First-principles data

Compound & Symmetry & Method & Electron occupation of the 4d subshell per palladium atom & Mean energy of the filled palladium 4d states measured from the Fermi level [eV] & Electron occupation of the 5s subshell per tin atom & Mean energy of the filled tin 5s states measured from the Fermi level [eV] & Electron occupation of the 5p subshell per tin atom & Mean energy of the filled tin 5p states measured from the Fermi level [eV] \\
\hline
Ca2Pd3SnGe4 & P-4m2 & r2SCAN & 9.3 & -3.54 & 1.3 & -8.14 & 2.6 & -4.26 \\